Simulation summary

CoCu4(100) [No. 12], 7.3-Å-thick slab / MEAM (force field) / surface formation energy 1.4 J m-2
layered LiMoO2(11-20) [No. 166], 4.1-Å-thick slab / GGA-PBEsol / surface formation energy 1.9 J m-2
PbCdTe2(11-20) [No. 166], 9.0-Å-thick slab / BLYP (remark: doubtful: it includes the strain energy of another functional's geometry) / surface formation energy -0.1 J m-2
Ag2PdSn(100) [No. 59], 7.0-Å-thick slab / r²SCAN / surface formation energy 0.8 J m-2
Fe4B3 [C2/c], (001) surface, 3.7 Å film / PET-OMat-S (machine-learned potential) / surface formation energy 3.4 J m-2
LiAlS2 [P3m1], (11-20) surface, 9.4 Å film / GGA-PBEsol / surface formation energy 0.3 J m-2
NaCl-type TbSe(110), 4.1-Å-thick slab / GGA-PBEsol / surface formation energy 1.0 J m-2
ordered Hg0.5Zn0.5Te(11-20) [No. 160], 4.4-Å-thick slab / LDA / surface formation energy 0.3 J m-2
B1 ScN(001), 11.2-Å-thick slab / GGA-PBE (remark: doubtful: it includes the strain energy of another functional's geometry) / surface formation energy 1.1 J m-2
KI(001) [No. 225], 7.2-Å-thick slab / MACE-MPA-0 (machine-learned potential) / surface formation energy 0.1 J m-2 [expt.: surface energy 0.139 J/m² ((001) face, extrapolated to 0 K, cleavage or contact angle)]
Zr2Ag(001) [No. 139], 11.9-Å-thick slab / EAM (force field) / surface formation energy 2.0 J m-2
ordered SrZr0.5Ti0.5O3(100) [No. 87], 8.5-Å-thick slab / MACE-MPA-0 (machine-learned potential) / surface formation energy 1.0 J m-2